formula & space group & case & method & remark & result \\
\hline
Mg2Ga2Se5 & P-3m1 & - & r²SCAN+rVV10 & - & enthalpy of formation -1.04 eV/atom \\
8H-ZnS & P63mc & - & r2SCAN meta-GGA & - & Kurtz–Perry effective second-harmonic generation coefficient dKP 6.04 pm/V; maximum SHG coefficient d for parallel pump and harmonic polarizations 11.5 pm/V; Miller coefficient 0.070 pm/V \\
Li4Ca(BO3)2 & Pnnm & - & r2SCAN meta-GGA & - & vibrational contribution to the free energy at 50 K 94 meV per atom; vibrational contribution to the free energy at 100 K 93 meV per atom; vibrational contribution to the free energy at 200 K 87 meV per atom; vibrational contribution to the free energy at 298 K 76 meV per atom; vibrational contribution to the free energy at 600 K 9 meV per atom; vibrational contribution to the free energy at 1000 K -131 meV per atom \\
Cu2Al2Se3S & C2 & - & r2SCAN meta-GGA & - & pressure shift rate of the highest-frequency vibrational mode 8.3 cm-1/GPa; −d ln ω_max/d ln V 1.53; minimum Grüneisen coefficient of vibrational modes with wavenumbers of at least 50 cm-1 -0.9; bulk modulus (K) 76 GPa \\
La8MgAl7O24 & Pm-3m & - & r2SCAN meta-GGA & has imaginary modes; may be too low, without LO-TO splitting & upper limit of the phonon spectrum 782 cm^-1 \\
ScAl3 & R-3m & - & r2SCAN meta-GGA & - & phonon energy at 50% accumulation of the 77 K electrical resistivity 21 meV \\
AgCuCdSiS4 & I-4 & electrons as charge carriers & HSE06 with spin–orbit coupling & - & absolute Seebeck coefficient S(T = 300 K) at doping level N = 1e+18 cm⁻³ -304 μV/K; absolute Seebeck coefficient S(T = 300 K) at doping level N = 1e+19 cm⁻³ -129 μV/K; absolute Seebeck coefficient S(T = 300 K) at doping level N = 1e+20 cm⁻³ -34 μV/K \\
RbLaW2O8 & C2/m & at a temperature of 600 K & r2SCAN meta-GGA & - & phonon frequency below which 50% of the heat is carried 46 cm^-1; phonon frequency below which 90% of the heat is carried 389 cm^-1 \\
LiCaGaN2 & P2_1/c & at a temperature of 300 K & r2SCAN meta-GGA & - & phonon frequency below which 50% of the heat is carried 81 cm^-1; phonon frequency below which 90% of the heat is carried 173 cm^-1 \\
SiTe & Cmc21 & at 600 K & r²SCAN+rVV10 & - & κL along a 6.1 W/m·K; b-axis lattice thermal conductivity 0.76 W/m·K; c-axis lattice thermal conductivity 6.3 W/m·K \\
Ca2TeO5 & C2/c & at 600 K & r2SCAN meta-GGA & - & κL along a 2.5 W/m·K; b-axis lattice thermal conductivity 2.4 W/m·K; c-axis lattice thermal conductivity 3.3 W/m·K \\
PdAuTeO6 & C2/c & - & r2SCAN meta-GGA & - & Te rms displacement from equilibrium along a, ⟨u_a²⟩^(1/2), at 298 K 0.061 angstrom; b-axis RMS displacement of Te at 298 K 0.060 angstrom; rms displacement of Te along c at 298 K 0.073 angstrom; O rms displacement from equilibrium along a, ⟨u_a²⟩^(1/2), at 298 K 0.084 angstrom; b-axis RMS displacement of O at 298 K 0.084 angstrom; rms displacement of O along c at 298 K 0.093 angstrom \\
Sn3Se2S2 & C2/m & at a temperature of 300 K & r²SCAN+rVV10 & - & wavenumber below which modes carry 50% of the heat in a polycrystal with 100 nm grains 43 cm^-1; wavenumber below which modes carry 90% of the heat in a polycrystal with 100 nm grains 131 cm^-1 \\
K2GeSe3 & P-1 & electrons as charge carriers & r²SCAN with spin–orbit coupling & - & max. power factor/τ (T = 300 K) 7.5 ×10¹⁰ W/(m K² s); max. power factor/τ (T = 600 K) 14 ×10¹⁰ W/(m K² s); max. power factor/τ (T = 900 K) 16 ×10¹⁰ W/(m K² s) \\
KMgMnCl6 & C2/c & - & r²SCAN+U+rVV10 & - & upper limit of the phonon spectrum 376 cm^-1; average phonon frequency 171 cm^-1; Debye temperature θD from the average phonon frequency 329 K; width of the widest forbidden frequency range between phonon bands 9 cm^-1; zero-point vibrational energy 31.9 meV per atom; cV(298 K) 0.632 J g⁻¹ K⁻¹ \\
Co4Pd3 & I4/mmm & - & DFT (PBEsol) & - & spin-resolved plasma frequency (majority channel) 5.1 eV; majority-spin DOS at EF 0.17 per eV per atom; λ (majority spin) 0.10; λtr (majority spin) 0.09; plasma frequency of the minority-spin carriers 3.7 eV; minority-spin DOS at EF 0.75 per eV per atom \\